| Formula | Case | Theory | Remark | Result |
|---|---|---|---|---|
| O-deficient site (V_O) with added N close to the a-SiO2/a-InGaZnO4 interface | at a depth of 0.3 Å in amorphous SiO2 from interface 1 | HISS | one site in one model; includes a wider rearrangement of the stack; not checked against measurements | energy required to remove the N atom to a free neutral atom at fixed defect charge +1 4.55 eV; dissociation energy for release of a free N atom, EF = E_CBM of a-InGaZnO4 5.94 eV |
| O-deficient site (V_O) with added N close to the a-Al2O3/a-InGaZnO4 interface | at a depth of 1.2 Å in amorphous Al2O3 from interface 1 | HISS | one site in one model; includes a wider rearrangement of the stack; a lower structure may be missing; an unsure charge correction; not checked against measurements | E_bind of N (isolated-atom reference, positive = stable against loss of the atom), EF at the amorphous InGaZnO4 VBM 5.18 eV |